Computed values

| Crystal | Space group | Case | Method | Remark | Result |
|---|---|---|---|---|---|
| gallium arsenide | - | strained +1.5% in shear between [110] and [001] | bond-order (force field) | - | strain-induced change in total energy 0.764 meV per atom; shear stress component 0.723 GPa |
| GaAlP2 | P-4m2 | +1% biaxial strain in the (001) plane | GFN1-xTB (tight binding) | - | strain-induced change in total energy 1.400 meV per atom; avg. in-plane stress (+ = tension) 1.009 GPa |
| rock-salt TiC | Fm-3m | +2.4% biaxial strain in the (001) plane | MEAM (force field) | - | strain-induced change in total energy 21.12 meV per atom; avg. in-plane stress (+ = tension) 12.42 GPa |
| BeZnSeTe | P3m1 | +1.5% biaxial strain in the (0001) plane, other dimensions held | LDA | - | strain-induced change in total energy 4.246 meV per atom; avg. in-plane stress (+ = tension) 2.308 GPa |
| galena (lead sulfide) | - | +1% biaxial strain parallel to (001) | r2SCAN | - | strain-induced change in total energy 2.312 meV per atom; avg. in-plane stress (+ = tension) 1.415 GPa |
| InScN2 | R3m | uniaxially strained by +2.25% along [11-20] | PET-OMat-S (machine-learned potential) | - | strain-induced change in total energy 3.364 meV per atom; σ_uniaxial (tensile > 0) 3.054 GPa |
| rhombohedral barium titanate | R3m | +0.5% biaxial strain parallel to (0001) | rigid-ion Morse (force field) | doubtful | strain-induced change in total energy 0.728 meV per atom; avg. in-plane stress (+ = tension) 1.827 GPa |
| Al2AsSb | P-4m2 | +1% biaxial strain in the (001) plane | PBEsol+SOC | - | strain-induced change in total energy 1.416 meV per atom; avg. in-plane stress (+ = tension) 0.885 GPa |
| SiGe | P-3m1 | +3.6% uniaxial strain along [0001], other dimensions held | PBEsol | - | strain-induced change in total energy 15.11 meV per atom; σ_uniaxial (tensile > 0) 6.096 GPa |
| marcasite-type FeSe2 | Pnnm | +2.4% biaxial strain in the (100) plane, other dimensions held | WC | - | strain-induced change in total energy 18.09 meV per atom; avg. in-plane stress (+ = tension) 7.266 GPa |
| 3C-silicon carbide | F-43m | under uniaxial strain of +4.5% in the [111] direction, other dimensions fixed | GFN1-xTB (tight binding) | - | strain-induced change in total energy 29.25 meV per atom; σ_uniaxial (tensile > 0) 17.78 GPa |
| AlInPAs | P3m1 | under biaxial strain of +1.5% in the (0001) plane, other dimensions fixed | PBEsol | - | strain-induced change in total energy 5.333 meV per atom; avg. in-plane stress (+ = tension) 2.370 GPa |